| Formula | Symmetry | Method | Drude plasma energy ħΩ_p [eV] | r.m.s. Fermi speed [×10⁵ m/s] | ρλ [×10⁻¹⁶ Ω m²] | Minimum plasma energy ħω_p [eV] | ω_p,max [eV] | ρλ product along the best axis [×10⁻¹⁶ Ω m²] |
|---|---|---|---|---|---|---|---|---|
| tetragonal Sc3Se | I-4 | r²SCAN | 1.59 | 1.56 | 31.9 | 1.17 | 2.20 | 17.4 |
| orthorhombic Sc7Co2S2 | Imm2 | r²SCAN | 1.43 | 1.59 | 42.1 | 0.92 | 2.07 | 21.9 |
| rhombohedral FePt2Al4 | R-3m | r²SCAN | 3.68 | 6.02 | 23.7 | 2.91 | 4.01 | 19.7 |
| orthorhombic Ba2Ni2Zn | Immm | r²SCAN | 3.45 | 3.83 | 17.6 | 2.19 | 4.22 | 13.5 |
| ScRu2Al | P4/mmm | r²SCAN | 6.04 | 4.79 | 7.30 | 5.94 | 6.25 | 6.91 |
| rhombohedral MnPd2Sn4 | R-3m | r²SCAN | 4.62 | 7.30 | 17.8 | 3.11 | 5.21 | 14.1 |
| LaY4Sb5 | Immm | r2SCAN+rVV10 | 1.94 | 6.39 | 85.1 | 1.93 | 1.94 | 84.5 |
| NiTi3Te6 | R-3 | r²SCAN | 1.99 | 2.94 | 41.2 | 1.70 | 2.12 | 37.2 |
| orthorhombic Rh2Be7 | Cmcm | r²SCAN | 4.83 | 4.97 | 11.5 | 3.51 | 5.46 | 9.24 |
| tetragonal Sc5Ru3 | P4/mmm | r²SCAN | 3.54 | 4.39 | 18.5 | 3.38 | 3.84 | 15.8 |
| rhombohedral Sc4Zn2GaAl | R-3m | r²SCAN | 2.76 | 2.96 | 22.0 | 2.66 | 2.81 | 20.9 |
| monoclinic ZnSc6S5 | C2/m | r²SCAN | 3.34 | 4.75 | 21.8 | 3.17 | 3.54 | 19.7 |
| Na2CaLaF8 | Pmmm | r²SCAN | 1.57 | 1.94 | 43.3 | 0.13 | 2.70 | 14.7 |
| LaAu9Zn3 | C2/m | r²SCAN | 4.85 | 7.01 | 15.5 | 4.57 | 5.02 | 14.6 |
| hexagonal Ti4SbN2S | P-6m2 | r²SCAN | 3.83 | 3.92 | 14.3 | 3.39 | 4.03 | 12.7 |
| orthorhombic Y2Au3Ga5 | Cmc21 | r²SCAN | 3.55 | 5.72 | 24.2 | 2.26 | 4.80 | 13.1 |